r2SCAN+rVV10 gives cubic Ag3Bi4O12 in Im-3, #204 a bulk modulus of 133 GPa. r2SCAN meta-GGA gives monoclinic Ga2Si2O7 in P21/c, #14 a shear modulus of 71 GPa and a Young's modulus of 181 GPa. Experimentally, CaCrO4 (I41/amd) has a density of 3.14 g/cm³ (chromatite). HSE06+D3 predicts that tetragonal CaCrO4 in I41/amd, #141 has a theoretical least direct gap of 3.82 eV, a density of 3.24 g/cm³ and an energy above competing phases of -80 meV/atom. linear response in r2SCAN gives orthorhombic LaNi2Al3 in Cmcm, #63 an electron-phonon coupling λ of 0.22.